Calculated properties

Crystal	System	Theory	Remark	Electric quadrupole coupling constant C_Q of the O-17 nucleus [MHz]
amorphous InGaZnO4	O atom (bonded to 1 In, 2 Ga and 1 Zn; 3.14 Å from the defect) at an O vacancy holding one H (charge +1; as H on metal; the missing O was bonded to 1 In, 1 Ga and 2 Zn; nearest metals Ga at 2.0 Å, Zn at 2.2 Å, Zn at 2.4 Å, In at 3.0 Å and Ga at 3.1 Å)	HSE06 on r2SCAN geometries	such values missed their lab check; a learned potential made the glass; the sign means little, as η is near 1	2.03